Calculated properties

Q: What does transition-state theory on rev-vdW-DF2//r²SCAN+rVV10 give for the reaction O-MoCl4* + AlHMe2 → O-MoHCl3* + AlMe2Cl (ligand swap with a co-reactant; following O-H* + MoCl5 → O-MoCl4* + HCl; the grafted Mo is bonded to one O of the surface) on α-cristobalite SiO2(101) with single silanols (one OH per surface Si) at 4.9 per nm² (1.63 nm² surface cell) (remark: not checked against measurements; a lower path may exist; the products lie above the transition state)?
A: The lg(k/s⁻¹), adsorbed state → TS, at 100 °C is 10.9, the lg(k/s⁻¹), adsorbed state → TS, at 200 °C is 11.3, the lg(k/s⁻¹), adsorbed state → TS, at 300 °C is 11.5 and the lg(k/s⁻¹), adsorbed state → TS, at 400 °C is 11.6.

Q: What does transition-state theory on HSE06-D3(BJ)//r²SCAN+rVV10 with a ωB97M-V cluster correction give for the reaction O-H* + MoO2Cl2 → O-MoO2Cl* + HCl (first ligand exchange) on Si(111), with one OH on each top Si atom (1.15 nm² cell) (remark: r2SCAN+rVV10 missed its lab check on barriers)?
A: The lg(k/s⁻¹), adsorbed state → TS, at 400 °C is 6.7.

Task: estimate the transition-state theory on HSE06-D3(BJ)//r²SCAN+rVV10 result for the reaction Br* + H* → HBr(g) (recombinative desorption) at two bonded surface atoms (Si-Br and Ge-H) on H-terminated Si(110) except at the reaction site (1.25 nm² surface cell) (remark: r2SCAN+rVV10 missed its lab check on barriers; the products lie above the transition state).
Answer: lg(k/s⁻¹) at 400 °C -4.0, lg(k/s⁻¹) at 600 °C 0.1, lg(k/s⁻¹) at 800 °C 2.6 and lg(k/s⁻¹) at 1000 °C 4.3

Q: What does transition-state theory on r²SCAN+rVV10 give for the reaction N-SiH3* + NH3 → N-SiH2(NH2)* + H2 (co-reactant's ligand exchange; following N-H* + SiH3(NiPr2) → N-SiH3* + HNiPr2; the grafted Si is bonded to one NH of the surface) on β-Si3N4(0001) with 6.0 NH2 and 6.0 NH per nm² (1.50 nm² cell) (remark: this method missed its lab check on barriers)?
A: The lg(k/s⁻¹), adsorbed state → TS, at 300 °C is -2.2 and the lg(k/s⁻¹), adsorbed state → TS, at 400 °C is -0.6.